Computed values

formula & space group & case & theory & remark & result \\
\hline
cubic SrTiO3 & Pm-3m & Re on Ti's site & G0W0 from r²SCAN + r²SCAN relaxation energies & spin-orbit coupling matters here, and is left out; less sure for a partly filled d or f shell; a charge may not be stable; the host's gap is unsure; not converged with the cell's size; not checked against measurements & (+3/+2) thermodynamic transition level above the valence band edge 2.00 eV \\
the reactant complex of the gas-phase protolysis TaH2Cp2Cl + HCl → TaHCp2Cl2 + H2 & - & singlet & r²SCAN-D4//ωB97X-D3(BJ) & not checked against measurements & relative enthalpy at 298 K (vs. separated reactants) -33.3 kJ mol⁻¹ \\